Simulation summary

1. amorphous InGaZnO4, Ga atom (bonded to 5 O; 2.75 Å from the defect) at an O vacancy holding one H (charge -1; as H on metal; the missing O was bonded to 1 In, 1 Ga and 1 Zn; nearest metals In at 1.9 Å, Ga at 2.1 Å, Zn at 2.1 Å, Ga at 2.8 Å and Ga at 3.2 Å): DFT-r2SCAN (remark: such values missed their lab check; a learned potential made the glass; it may ionize in a larger cell; metals trap two of the electrons, and in HSE06 such forms are almost never as stable as charge +1) quadrupole coupling C_Q of ⁷¹Ga 18.9 MHz, field-gradient asymmetry η 0.64